Q: What does r2SCAN+rVV10 with HSE06 band edges give for P6/mmm LaGa2(0001) on I-42d CuGaS2(110) (remark: this method failed a lab check: a barrier's change between two metals on one substrate)?
A: The n-SBH is 0.84 eV and the p-SBH is 1.35 eV.

Task: estimate the r2SCAN meta-GGA result for Se impurity on a mixed (Ge,Si) site at the interface between PtSi(110) and Si0.5Ge0.5(111) (areal density 1.25 × 10¹⁴ cm⁻²) (remark: the Fermi level reaches a band edge; an idealized interface; this method failed its lab check).
Answer: electron Schottky barrier height 0.58 eV and hole Schottky barrier height 0.01 eV

Q: What does r2SCAN with hybrid band edges give for a 4H-SiC channel with an amorphous Zr0.8Ge0.2O2 dielectric (remark: a learned potential made the glass; this method failed a lab check: barrier for electrons)?
A: The electron injection barrier is 0.693 eV.

Q: What does r2SCAN+rVV10 with HSE06 band edges give for monolayer GaS on Ru(0001) (remark: this method failed a lab check: a barrier's change between two contacts, against spectra)?
A: The n-SBH is 0.903 eV and the p-SBH is 2.372 eV.

Task: estimate the r2SCAN with HSE06 band edges result for NbCr2 on CdS(000-1) (remark: this method failed its lab check).
Answer: n-SBH 0.35 eV and p-SBH 1.82 eV

Q: What does r2SCAN with HSE06 band edges give for Zr5Ge3 deposited on α-Ga2O3(0001) (remark: this method failed its lab check)?
A: The n-SBH is 0.11 eV and the p-SBH is 4.51 eV.

Q: What does r2SCAN+rVV10 with HSE06 band edges give for the cubic CoSi(110)/tetragonal Cu2ZnGeS4(110) interface (remark: this method failed a lab check: a barrier's change between two metals on one substrate)?
A: The n-SBH is 0.65 eV and the p-SBH is 1.01 eV.

Q: What does r2SCAN with HSE06 band edges give for VB deposited on InP(001) (remark: this method failed its lab check)?
A: The n-SBH is 0.28 eV and the p-SBH is 1.05 eV.